Simulation summary

| crystal | symmetry | system | method | remark | result | measured |
|---|---|---|---|---|---|---|
| B2NAs | Pmn2_1 | - | HSE06 | - | largest normal-mode wavenumber at the simulation cell's Brillouin-zone center 1013 cm⁻¹ | - |
| SrN6 | Fddd | - | SG4 | - | formation energy -0.22 eV per atom | formation enthalpy 8.8 kJ/mol (298 K) |
| Ti3Mo2Pt | P4/mmm | at 2 GPa | MS2 | - | computed band-gap energy 0.00 eV | - |
| Nb2Ni3Pt | C2 | - | PBEsol | - | computed band-gap energy 0.00 eV | - |
| RbKAg2Se2 | P4mm | - | PBEsol | - | electron band mass 0.11 m₀ | - |
| Bi2S3 | R-3c | +1.6% uniaxial strain along [0001] | rev-vdW-DF2 | - | elastic strain energy 0.531 meV/atom; uniaxial stress (tension positive) 0.379 GPa | - |
| Mg2CuAlSe4 | I-42m | - | SOGGA | - | formation energy -0.82 eV per atom | - |
| Mg2HfZr3In6 | I4mm | at 1.5 GPa | HSE06 | - | mean atomic volume 21.6 Å³ per atom | - |
| La2PdZn2 | C2/m | - | SG4 | - | computed band-gap energy 0.00 eV | - |
| Pt3Se4Te2 | P-3m1 | - | LDA | doubtful: it relaxed to a cell whose proportions differ from the given one's by over 8% | mean atomic volume 20.8 Å³ per atom | - |
| MgZr3 | I4/mmm | +0.75% biaxial strain in the (001) plane | r2SCAN | - | strain along the (001) plane normal -0.644 % | - |
| Sc2PBi | P63/mmc | +1% biaxial strain in the (11-20) plane | r2SCAN+SOC | - | mean atomic volume 22.8 Å³ per atom | - |
| ordered Cd0.5Hg0.5Se0.25S0.75 | C2 | - | LDA | - | mean atomic volume 25.3 Å³ per atom | - |
| Hf3PtSe8 | P-3m1 | - | rVV10 | - | mean atomic volume 25.0 Å³ per atom | - |
| MgLaCu2Ge2 | P-3m1 | - | SevenNet-l3i5 (machine-learned potential) | - | isotropic shear modulus μ (Hill approximation) 29.33 GPa; Young's modulus (Voigt–Reuss–Hill average) 78.42 GPa; elastic constant C11 133.8 GPa; elastic constant C12 60.82 GPa; elastic constant C13 55.89 GPa; elastic constant C33 112.4 GPa | - |
| LuScNb2O8 | I-4m2 | - | r2SCAN | - | hole effective mass (harmonic mean over directions) 1.433 m₀ | - |
| ordered Al0.5Ga0.5SF | Pm | - | HISS | - | computed band-gap energy 5.59 eV | - |
| La2Ru3Pt | R-3m | - | PBEsol+DMFT | - | long-time d-shell moment in the paramagnet (maximum over sites) 0.155 μB; maximum equal-time d-shell moment 1.563 μB; effective mass enhancement 1.222 | - |
| Ti3Te2 | I4/mmm | - | LDA | - | computed band-gap energy 0.00 eV | - |
| TiNbMoCo | F-43m | - | r2SCAN | - | mean atomic volume 15.0 Å³ per atom | - |
| La2C | P-3m1 | on the lattice of Y2C | WC | - | DOS near E_F (about ±0.2 eV) 0.636 states/eV per atom; Fermi-surface average of v_F 3.093 10⁵ m/s | - |
| InGaAlN3 | P6_3mc | - | PBEsol | without LO-TO splitting | highest-frequency Γ mode without LO–TO splitting 772 cm⁻¹ | - |
| Lu2CrO6 | I-42m | +4.5% shear strain between [110] and [001] | PBEsol | - | elastic strain energy 1.991 meV/atom; shear stress σ_s 1.107 GPa | - |
| Ba3In2As4 | C2/c | - | PBEsol | - | formation energy -0.86 eV per atom | - |
| WCuNi2 | I-4m2 | - | HSE06 | without LO-TO splitting | highest-frequency Γ mode without LO–TO splitting 263 cm⁻¹ | - |
| CdZn4Se4Te | R3m | -0.8% biaxial strain in the (11-20) plane | r2SCAN | - | elastic strain energy 1.095 meV/atom; mean in-plane normal stress in the tension-positive convention -0.879 GPa | - |
| MgZnTe2 | P-4m2 | -0.75% biaxial strain in the (001) plane | r2SCAN | - | elastic strain energy 0.573 meV/atom; mean in-plane normal stress in the tension-positive convention -0.399 GPa | - |
| PdPbF6 | R-3 | +1% biaxial strain in the (0001) plane | HSE06 | doubtful: it relaxed to a cell whose proportions differ from the given one's by over 8% | computed minimum direct band gap 3.631 eV; elastic strain energy 0.072 meV/atom; mean in-plane normal stress in the tension-positive convention 0.074 GPa | - |
| InAl3Ga2N6 | Cm | -3% biaxial strain in the (001) plane | PBEsol | - | mean atomic volume 11.0 Å³ per atom | - |
| NbCo4Al | F-43m | -0.75% uniaxial strain along [001] | SG4 | - | DOS near E_F (about ±0.2 eV) 1.223 states/eV per atom; elastic strain energy 0.505 meV/atom; uniaxial stress (tension positive) -1.685 GPa | - |
| BaCdTe2 | I-4m2 | - | SCAN+rVV10 | - | computed band-gap energy 1.37 eV | - |
| In2Ga2N3Sb | R3m | - | LDA | doubtful: it includes the strain energy of another functional's geometry | formation energy -0.06 eV per atom | - |